Crystal, Space group, Theory, Remark, Result
C17H17O5P, "P2_1, monoclinic", r2SCAN+rVV10, -, ΔE(VB1–VB2) 0.25 eV
Y3Mn4Ge4, Immm, DFT (r2SCAN), -, logarithmic derivative of the magnetic moment with respect to volume 0.56; bulk modulus 86.3 GPa
Ba6Ni5O15, "R32, rhombohedral", r2SCAN+U shifted to the HSE06 gap, -, refractive index extrapolated to infinite wavelength 2.32; ε∞ 5.38; 589 nm refractive index 2.50; static electronic birefringence 0.198; birefringence (λ = 589 nm) 0.274; threshold energy for direct absorption of 1 per micrometer 2.61 eV
Ca2Ni3Ga5, Ibam, DFT (r2SCAN), -, E_f -0.49 eV atom⁻¹
Cu6AuSn, "P-6m2, hexagonal", DFT (r2SCAN), -, mean Bader charge on copper atoms 0.06 e; mean Bader charge on gold atoms -0.59 e; mean Bader charge on tin atoms 0.25 e
Ti2InC, "R3m, rhombohedral", DFT (r2SCAN), -, unscreened Drude ħω_p 3.49 eV; unscreened plasma energy (minimum over polarisation directions) 1.46 eV; lowest plasmon energy 15.06 eV; solar absorptivity of the opaque material 48 %; daylight transmittance of a 10 nm film 25 %; spectral extent of optical hyperbolicity 0.04 eV
La6ZnSe5, "C2/m, monoclinic", r2SCAN+rVV10, -, mean Bader charge on lanthanum atoms 1.52 e; mean Bader charge on zinc atoms -1.70 e; mean Bader charge on selenium atoms -1.48 e
YScC, "C2/m, monoclinic", r2SCAN+rVV10, -, E_f -0.50 eV atom⁻¹
Dy3CoGaSe7, "P6_3, hexagonal", DFT (r2SCAN), 4f levels left out, E above hull 42 meV atom⁻¹; calculated density 6.95 g cm⁻³; μ_net without 4f moments 0.00 μB per formula unit
Rb2K3IO6, "C2/m, monoclinic", DFT (r2SCAN), -, E above hull 0.0 meV atom⁻¹; energy of cohesion 3.21 eV atom⁻¹; calculated density 3.95 g cm⁻³; ΔEf with SOC -1.339 eV atom⁻¹
YNi6P4, "P-6m2, hexagonal", DFT (r2SCAN), -, product of resistivity and electron mean free path along the least favourable axis 21.3 ×10⁻¹⁶ Ω m²
LiAc2BiS5, "Cmc2_1, orthorhombic", DFT (r2SCAN), -, mean Bader charge on lithium atoms 0.88 e; mean Bader charge on bismuth atoms 1.35 e; mean Bader charge on actinium atoms 2.09 e; mean Bader charge on sulfur atoms -1.28 e